Computed values

amorphous In-Ga-Zn oxide (In:Ga:Zn = 1:1:4), hydroxyl's H at interstitial H (charge +1) by LAK on r²SCAN geometries (remark: such values missed their lab check, which had only other elements; a learned potential made the glass; most sites include a lasting rearrangement of the glass) -> ²H C_Q magnitude (mean of 23 sites) 0.224 MHz, ²H C_Q magnitude (min. of 23 sites) 0.161 MHz, ²H C_Q magnitude (max. of 23 sites) 0.297 MHz, standard deviation (1σ) of the magnitude of the ²H quadrupolar coupling constant C_Q over 23 sites 0.037 MHz, mean abs(C_Q) for ²H over the 4 sites whose O is coordinated to 1 Ga + 2 Zn 0.205 MHz, mean abs(C_Q) for ²H over the 6 sites whose O is coordinated to 1 In + 2 Zn 0.215 MHz